{"formula": "hexagonal Sr3CrN3(0001)", "sg": "P63/m, No. 176", "case": "5.3-Å-thick slab", "xc": "DFT-PBE", "remark": "doubtful", "mean nearest-neighbour distance [angstrom]": 2.089, "distance between the top and bottom atomic planes of the slab [angstrom]": 2.591, "minimum nearest-neighbour distance [angstrom]": 1.729}
{"formula": "monoclinic Fe2GeS2Se(010)", "sg": "Pc, No. 7", "case": "16.9-Å-thick slab", "xc": "DFT-PBEsol", "remark": "doubtful", "mean nearest-neighbour distance [angstrom]": 2.206, "distance between the top and bottom atomic planes of the slab [angstrom]": 15.95, "minimum nearest-neighbour distance [angstrom]": 2.099}
{"formula": "monoclinic Hf2ZrS5Se", "sg": "Cm, No. 8", "case": "two-dimensional (2D) nanosheet, 2 ML", "xc": "PBE+D3(BJ)", "mean nearest-neighbour distance [angstrom]": 2.550, "z_max − z_min of the atomic positions [angstrom]": 8.941, "average layer spacing d_avg [angstrom]": 5.848}
{"formula": "wurtzite AlP(10-10)", "case": "13.3-Å-thick slab", "xc": "DFT (LDA)", "mean nearest-neighbour distance [angstrom]": 2.321, "distance between the top and bottom atomic planes of the slab [angstrom]": 11.49, "minimum nearest-neighbour distance [angstrom]": 2.244}
{"formula": "hexagonal KSrCO3F(11-20)", "sg": "P-6m2, No. 187", "case": "10.5-Å-thick slab", "xc": "DFT-r2SCAN", "mean nearest-neighbour distance [angstrom]": 1.822, "distance between the top and bottom atomic planes of the slab [angstrom]": 9.954, "minimum nearest-neighbour distance [angstrom]": 1.261}
{"formula": "orthorhombic ZrPtSi2(010)", "sg": "Pmn21, No. 31", "case": "11.5-Å-thick slab", "xc": "DFT-PBEsol", "mean nearest-neighbour distance [angstrom]": 2.505, "distance between the top and bottom atomic planes of the slab [angstrom]": 10.20, "minimum nearest-neighbour distance [angstrom]": 2.369}
{"formula": "B1 MgO(110)", "case": "7.5-Å-thick slab", "xc": "DFT-PBE", "mean nearest-neighbour distance [angstrom]": 2.052, "distance between the top and bottom atomic planes of the slab [angstrom]": 5.918, "minimum nearest-neighbour distance [angstrom]": 2.022}
{"formula": "hexagonal TiSiC2(11-20)", "sg": "P63mc, No. 186", "case": "4.8-Å-thick slab", "xc": "DFT-PBEsol", "mean nearest-neighbour distance [angstrom]": 1.863, "distance between the top and bottom atomic planes of the slab [angstrom]": 3.287, "minimum nearest-neighbour distance [angstrom]": 1.786}
{"formula": "orthorhombic TaSi2(001)", "sg": "Fddd, No. 70", "case": "13.0-Å-thick slab", "xc": "DFT-PBE", "mean nearest-neighbour distance [angstrom]": 2.569, "distance between the top and bottom atomic planes of the slab [angstrom]": 11.12, "minimum nearest-neighbour distance [angstrom]": 2.529}
{"formula": "tetragonal YZnAsO(100)", "sg": "P4/nmm, No. 129", "case": "7.9-Å-thick slab", "xc": "DFT-PBE", "mean nearest-neighbour distance [angstrom]": 2.314, "distance between the top and bottom atomic planes of the slab [angstrom]": 6.142, "minimum nearest-neighbour distance [angstrom]": 2.109}
{"formula": "ZrTaCN", "sg": "P3m1", "case": "(11-20) surface, 4.7 Å film", "xc": "DFT-PBE", "mean nearest-neighbour distance [angstrom]": 2.074, "distance between the top and bottom atomic planes of the slab [angstrom]": 3.129, "minimum nearest-neighbour distance [angstrom]": 2.003}
{"formula": "trigonal ordered GaP0.5As0.5(11-20)", "sg": "P3m1, No. 156", "case": "9.8-Å-thick slab", "xc": "DFT-PBEsol", "mean nearest-neighbour distance [angstrom]": 2.365, "distance between the top and bottom atomic planes of the slab [angstrom]": 8.440, "minimum nearest-neighbour distance [angstrom]": 2.286}
{"formula": "monoclinic Ta2PdS6", "sg": "C2/m, No. 12", "case": "two-dimensional (2D) nanosheet, 2 ML", "xc": "PBE+D3(BJ)", "mean nearest-neighbour distance [angstrom]": 2.402, "z_max − z_min of the atomic positions [angstrom]": 9.389, "average layer spacing d_avg [angstrom]": 5.741}
{"formula": "orthorhombic FeCoAs2(100)", "sg": "Pmn21, No. 31", "case": "6.8-Å-thick slab", "xc": "DFT-PBEsol", "remark": "doubtful", "mean nearest-neighbour distance [angstrom]": 2.266, "distance between the top and bottom atomic planes of the slab [angstrom]": 5.292, "minimum nearest-neighbour distance [angstrom]": 2.240}
{"formula": "monoclinic ordered GeS0.5Se0.5", "sg": "P21/m, No. 11", "case": "two-dimensional (2D) nanosheet, 3 ML", "xc": "rev-vdW-DF2", "mean nearest-neighbour distance [angstrom]": 2.482, "z_max − z_min of the atomic positions [angstrom]": 13.32, "average layer spacing d_avg [angstrom]": 5.362}
{"formula": "orthorhombic IrAgSi2(100)", "sg": "Pmn21, No. 31", "case": "5.4-Å-thick slab", "xc": "DFT-PBEsol", "mean nearest-neighbour distance [angstrom]": 2.362, "distance between the top and bottom atomic planes of the slab [angstrom]": 3.887, "minimum nearest-neighbour distance [angstrom]": 2.309}
{"formula": "Si3N4", "case": "(0001) film, about 7 Å thick, with P for the outermost N", "xc": "DFT-PBEsol", "mean nearest-neighbour distance [angstrom]": 1.714, "z_max − z_min of the atomic positions [angstrom]": 8.090, "distance from a substituted site to the nearest host atom in the film [angstrom]": 2.253}
{"formula": "CrS2", "sg": "I-42d", "case": "(110) surface, 7.2 Å film", "xc": "DFT-PBE", "mean nearest-neighbour distance [angstrom]": 2.207, "distance between the top and bottom atomic planes of the slab [angstrom]": 5.123, "minimum nearest-neighbour distance [angstrom]": 2.138}
{"formula": "BaAg2SnSe4", "sg": "I222", "case": "(001) surface, 12.9 Å film", "xc": "DFT-PBE", "mean nearest-neighbour distance [angstrom]": 2.667, "distance between the top and bottom atomic planes of the slab [angstrom]": 11.64, "minimum nearest-neighbour distance [angstrom]": 2.507}
{"formula": "monoclinic GaB2N2As(010)", "sg": "Cm, No. 8", "case": "9.1-Å-thick slab", "xc": "DFT (LDA)", "remark": "doubtful: the cells may differ in a second way, such as a distortion that only some of them made, so their differences needn't come from the stated change", "mean nearest-neighbour distance [angstrom]": 1.616, "distance between the top and bottom atomic planes of the slab [angstrom]": 10.02, "minimum nearest-neighbour distance [angstrom]": 1.402}
{"formula": "monoclinic SbAsO4", "sg": "P21/m, No. 11", "case": "two-dimensional (2D) nanosheet, 1 ML", "xc": "r²SCAN+D3(BJ)", "mean nearest-neighbour distance [angstrom]": 1.745, "z_max − z_min of the atomic positions [angstrom]": 3.303, "length of lattice vector a [angstrom]": 4.787, "b [angstrom]": 6.971}
{"formula": "orthorhombic ordered PbS0.6Se0.4(100)", "sg": "Imm2, No. 44", "case": "6.4-Å-thick slab", "xc": "DFT-PBE", "mean nearest-neighbour distance [angstrom]": 2.699, "distance between the top and bottom atomic planes of the slab [angstrom]": 4.308, "minimum nearest-neighbour distance [angstrom]": 2.526}
{"formula": "InBP2", "sg": "R3m", "case": "(11-20) surface, 7.4 Å film", "xc": "DFT-PBE", "mean nearest-neighbour distance [angstrom]": 2.096, "distance between the top and bottom atomic planes of the slab [angstrom]": 6.597, "minimum nearest-neighbour distance [angstrom]": 1.923}
{"formula": "monoclinic HfTaSe4", "sg": "C2/m, No. 12", "case": "two-dimensional (2D) nanosheet, 3 ML", "xc": "PBE+D3(BJ)", "mean nearest-neighbour distance [angstrom]": 2.614, "z_max − z_min of the atomic positions [angstrom]": 15.50, "average layer spacing d_avg [angstrom]": 6.105}